DFT results

Hf5Fe4Ga in P4/mmm
functional: PET-OMat-S (machine-learned potential)
remark: without LO-TO splitting
highest zone-center phonon frequency: 228 cm-1

Pt3Se4Te2, neutral missing Se atom (V_{Se}) (site 1 of 4) in a sheet, 27-atom cell
functional: DFT (LDA)
remark: doubtful
work function: 4.93 eV

monoclinic Y2GaSnGe in P2_1/m, monoclinic, neutral missing Y atom (V_{Y}), 30-atom cell, from the pure elements
functional: rev-vdW-DF2
remark: doubtful: it includes the strain energy of another functional's geometry
formation energy: 3.57 eV

tetragonal Mn4RhCo3(100) in I4/mmm, tetragonal, 8.1 Å film
functional: BEEF-vdW
density of states within about 0.2 eV of the Fermi level: 1.109 states/eV per atom
spin polarisation near the Fermi level: 24.38 %
largest spin moment on one atom: 3.491 μB

rhombohedral KScSe2 in R3m, rhombohedral
functional: DFT-PBEsol
computed smallest direct gap: 1.930 eV

rhombohedral ordered LaP0.5As0.5 in R-3m, rhombohedral
functional: PET-OMat-S (machine-learned potential)
lowest optical phonon at the zone centre (negative if imaginary): 91.41 cm⁻¹

rhombohedral LaCr6S8 in R-3, rhombohedral, Cl at the S position (Cl_{S}) (3-fold site), 1 in 16
functional: DFT-HSE06
substitution energy: -0.55 eV

monoclinic Sb3Se4 in C2/m, monoclinic, sheet, 1 layer
functional: BEEF-vdW
cleavage energy: 0.19 J/m2

Y3AgAl3Ge2 in P-62m, (10-10) surface, 18.1 Å film
functional: DFT-PBEsol
work function: 2.93 eV

tetragonal CsBr2(110) in I4/mmm, tetragonal, 13.8 Å film
functional: DFT-HSE06
surface energy: 0.07 J/m2

tetragonal TiTaC2 in I4_1/amd, tetragonal, O at the C position (O_{C}), 1 in 16
functional: HSEsol
density of states within about 0.4 eV of the Fermi level: 0.214 states/eV per atom

trigonal Ga3AlPAs3(11-20) in P3m1, trigonal, 9.9 Å film
functional: DFT-r2SCAN
ionization energy: 5.53 eV

Mg3Y3PtSi2 in P31m
functional: DFT-HSE06
density of states within about 0.4 eV of the Fermi level: 0.255 states/eV per atom

hexagonal Ru5Rh in P-6m2, hexagonal, neutral missing Ru atom (V_{Ru}) (site 1 of 3), 54-atom cell, Rh-rich
functional: DFT-r2SCAN
formation energy: 2.75 eV

RbK4F5 in C2/m, (100) surface, 11.0 Å film
functional: DFT (LDA)
remark: doubtful: it includes the strain energy of another functional's geometry
surface energy: 0.64 J/m2

orthorhombic MnFe3B4 in Pmm2, orthorhombic, Zn at the Fe position (Zn_{Fe}) (site 3 of 3), 1 in 12
functional: DFT-r2SCAN
density of states within about 0.4 eV of the Fermi level: 0.414 states/eV per atom
spin polarisation near the Fermi level: -33.11 %
net spin moment of the cell: 30.55 μB
largest spin moment on one atom: 2.432 μB

Ba3SrCa2 in P4/mmm
functional: DFT-r2SCAN
lattice constant a: 4.864 Å
lattice constant c: 14.35 Å
density: 2.837 g/cm³
mean distance to the nearest neighbour: 4.165 Å
shortest distance between two atoms: 4.140 Å

LaLuSc2O6 in Imm2, N substituting for O (site 3 of 3), 1 in 18
functional: mTASK
net spin moment of the cell: 1 μB
largest spin moment on one atom: 0.620 μB

L12 Pt3Sn, Cd at the Sn position (Cd_{Sn}), 1 in 8
functional: DFT-r2SCAN
substitution energy: 0.28 eV

Ca2PbSnO6, (010) film, about 12 Å thick (on the ordered crystal's own axes), with S for the outermost O
functional: DFT-HSE06
computed band gap: 1.98 eV

Au2Ag in I41/amd, neutral Ag-on-Au antisite (next to 4 Ag and 8 Au), 24-atom cell
functional: DFT-HSE06
remark: doubtful
density of states within about 0.4 eV of the Fermi level: 0.257 states/eV per atom

ZrCo4P2 in P42/mnm
functional: DFT (LDA)
density of states within about 0.4 eV of the Fermi level: 1.089 states/eV per atom
largest spin moment on one atom: 0.001 μB

rock-salt PbTe in Fm-3m, cubic, Gd at the Pb position (Gd_{Pb}), 1 in 16
functional: DFT-PBEsol
computed widest gap near the Fermi level: 0.715 eV
computed gap between filled and empty levels: 0.000 eV
measured: undoped PbTe (Fm-3m): band gap 0.32 eV (298 K)

α-BeO, H at the O position (H_{O}), 1 in 36
functional: DFT-r2SCAN
lattice constant a: 2.686 Å
lattice constant c: 4.402 Å
mean distance from the doped site to its 4 nearest neighbours: 1.770 Å
change in volume per atom: 0.436 %